rMS-RPBEl run on Nb₃V₂N₅ (P6̄m2, No. 187) finished: density of states within about 0.4 eV of the Fermi energy = 0.184 states/eV per atom